Simulation summary

Crystal; Symmetry; Functional; Result
orthorhombic KCa₂Cd₂Sb₃ (potassium calcium cadmium antimonide); No. 62; r2SCAN+rVV10; "electric field gradient Vzz at K 2.18 ×10²¹ V/m²; electric field gradient asymmetry η at the potassium nucleus 0.74; magnitude of the K quadrupole coupling constant 3.18 MHz; max. NQR freq. (K) 1.73 MHz"
tetragonal intermetallic BaSc₄In₅; No. 123; r2SCAN; "electric field gradient Vzz at Ba -12.1 ×10²¹ V/m²; electric field gradient asymmetry η at the barium nucleus 0.00; magnitude of the Ba quadrupole coupling constant 69.3 MHz; max. NQR freq. (Ba) 34.6 MHz"
InAl2CrSe6; C2/c; r2SCAN; "electric field gradient Vzz at In -7.29 ×10²¹ V/m²; electric field gradient asymmetry η at the indium nucleus 0.01; magnitude of the In quadrupole coupling constant 136 MHz; max. NQR freq. (In) 22.7 MHz; electric field gradient Vzz at Al 1.00 ×10²¹ V/m²; electric field gradient asymmetry η at the aluminum nucleus 0.92"
Sr2VN3; C2/c; r2SCAN; "electric field gradient Vzz at V 3.31 ×10²¹ V/m²; electric field gradient asymmetry η at the vanadium nucleus 0.49; magnitude of the V quadrupole coupling constant 4.17 MHz; max. NQR freq. (V) 0.871 MHz"